Computed values

When a film of Zr2N2S(0001) on TaVO5(010) is calculated with r²SCAN+rVV10 with HSE06 band edges, the valence band offset (Zr2N2S relative to TaVO5) is 2.83 eV and the conduction band offset (Zr2N2S relative to TaVO5) is 0.76 eV.
We ran r²SCAN+rVV10 on P-421c Pd4Se(001) on I-43d Sc4C3(100) and found that its shortest distance across the interface is 1.97 Å.
When P63/mmc V2AlC(0001) on Pnma YF3(010) is calculated with r²SCAN+rVV10 (remark: this method failed a lab check: work of separation), the separation work is 0.84 J/m2.
When a-Zr0.8Hf0.2O2/indium arsenide is calculated with dielectric-dependent PBE0 (remark: a learned potential made the glass; this method failed its lab check), the calculated band-gap energy of the gate insulator is 5.525 eV.